1. dissociation step *Ru(CH₂CHCH₂)(CH₂CCH₂) → *Ru(CH₂CHCH₂) + *CH₂CCH₂ on the (0001) facet of Ru: harmonic transition-state theory on optB88-vdW//rev-vdW-DF2 (remark: the same calculation in rev-vdW-DF2 missed its lab check on barriers) log10 kf(200 °C) in s⁻¹ 10.2, log10 kf(300 °C) in s⁻¹ 10.8, log10 kf(400 °C) in s⁻¹ 11.3, log10(k_rev/s⁻¹) at 300 °C, per site at unit coverages 10.3
2. the reaction SiH2Cl* → SiHCl* + H* on Mo(110): harmonic transition-state theory on optB88-vdW//rev-vdW-DF2 (remark: the same calculation in rev-vdW-DF2 missed its lab check on barriers) log10 kf(200 °C) in s⁻¹ 11.6, log10 kf(300 °C) in s⁻¹ 11.8, log10 kf(400 °C) in s⁻¹ 11.9, log10(k_rev/s⁻¹) at 300 °C, per site at unit coverages 8.3
3. dissociation of adsorbed CH₃CH into adsorbed CH₃C and H on Ir(111): harmonic transition-state theory on RPBE//rev-vdW-DF2 (remark: the saddle is mainly another motion than the bond's breaking) log10 kf(200 °C) in s⁻¹ 12.6, log10 kf(300 °C) in s⁻¹ 12.6, log10 kf(400 °C) in s⁻¹ 12.6, log10(k_rev/s⁻¹) at 300 °C, per site at unit coverages 3.3
4. the reaction O2* → 2 O* on Rh(111) precovered with 6.0 CO per nm², 1.01 nm² cell: harmonic transition-state theory on RPBE//rev-vdW-DF2 log10 kf(200 °C) in s⁻¹ 11.8, log10 kf(300 °C) in s⁻¹ 12.0, log10 kf(400 °C) in s⁻¹ 12.2, log10(k_rev/s⁻¹) at 300 °C, per site at unit coverages -6.4
5. reaction Al(N(CH3)2)2(dmap)* → Al(N(CH3)2)(dmap)* + N(CH3)2* on Al/Ni-terminated NiAl(110), dmap: 1-dimethylamino-2-propoxide: harmonic transition-state theory on optB88-vdW//rev-vdW-DF2 (remark: the same calculation in rev-vdW-DF2 missed its lab check on barriers) log10 kf(200 °C) in s⁻¹ 6.4, log10 kf(300 °C) in s⁻¹ 7.4, log10 kf(400 °C) in s⁻¹ 8.1, log10(k_rev/s⁻¹) at 300 °C, per site at unit coverages 8.6, log10 of the reactive sticking coefficient at 300 °C 0.0
6. *HCN → *CN + *H on theta-CuAl₂(001) (Al-terminated): harmonic transition-state theory on rev-vdW-DF2 (remark: this method missed its lab check on barriers; the surface itself rearranges) log10 kf(200 °C) in s⁻¹ 4.3, log10 kf(300 °C) in s⁻¹ 6.0, log10 kf(400 °C) in s⁻¹ 7.2, log10(k_rev/s⁻¹) at 300 °C, per site at unit coverages 8.6, log10 of the reactive sticking coefficient at 300 °C 0.0
7. CH₃CHCH* dissociation to CH₂CHCH* + H* over the hexagonal MoSi₂(101̄1) surface with Si termination: harmonic transition-state theory on RPBE//rev-vdW-DF2 log10 kf(200 °C) in s⁻¹ 1.1, log10 kf(300 °C) in s⁻¹ 3.2, log10 kf(400 °C) in s⁻¹ 4.6, log10(k_rev/s⁻¹) at 300 °C, per site at unit coverages 4.3
8. reaction Ru(acac)(CO)* → Ru(CO)* + acac* on Ru/Si-terminated CsCl-type RuSi(110), acac: acetylacetonate: harmonic transition-state theory on r²SCAN+rVV10//rev-vdW-DF2 (remark: the same calculation in rev-vdW-DF2 missed its lab check on barriers) log10 kf(200 °C) in s⁻¹ 0.4, log10 kf(300 °C) in s⁻¹ 2.8, log10 kf(400 °C) in s⁻¹ 4.5, log10(k_rev/s⁻¹) at 300 °C, per site at unit coverages 11.8